{"compound": "Ta2SSe3", "space_group": "#8", "method": "PBE+D3(BJ)", "volume [Å³/atom]": 20.7}
{"compound": "SnGeSi2O8", "space_group": "Imm2", "system": "-1.2% biaxial strain in the (100) plane", "method": "rigid-ion Morse (force field)", "volume [Å³/atom]": 9.4}
{"compound": "Tl3AsS3", "space_group": "#160", "system": "+4.5% shear strain between [0001] and [11-20]", "method": "PET-OMAD-S (machine-learned potential)", "strain energy per atom [meV atom⁻¹]": 1.195, "shear stress σs [GPa]": 0.332}
{"compound": "GaNbS4", "space_group": "P2/m", "system": "-1.5% biaxial strain in the (100) plane", "method": "LDA (VWN)", "calculated band gap Eg [eV]": 0.00}